First-principles data

HSE06 run on Se3 Te2 Zn5 [R3m, rhombohedral] finished: volume per atom = 25.5 Å^3/atom
PET-OMAD-S (machine-learned potential) run on Hg1 Mg1 Se2 [Pmn2_1, orthorhombic] finished: volume per atom = 27.4 Å^3/atom
SevenNet-0 (machine-learned potential) run on As3 Cs2 Na8 P1 Rb2 [Fmm2, orthorhombic] (remark: doubtful: it relaxed to a cell whose proportions differ from the given one's by over 8%) finished: volume per atom = 34.1 Å^3/atom
r2SCAN+D3(BJ) run on Pt1 Se4 Zr1 [C2/m, monoclinic] finished: volume per atom = 24.1 Å^3/atom
GGA-PBEsol run on Ag1 Al1 Ba1 Ga2 [C2, monoclinic] finished: volume per atom = 22.2 Å^3/atom
SevenNet-l3i5 (machine-learned potential) run on Pt8 Sn1 [I4/mmm, tetragonal] finished: volume per atom = 16.2 Å^3/atom
GGA-PBEsol run on Sc5HfN6 [C2/m] finished: volume per atom = 11.2 Å^3/atom
GGA-PBEsol run on Al1 Ca6 Zn1 [I4/mmm, tetragonal] finished: volume per atom = 32.3 Å^3/atom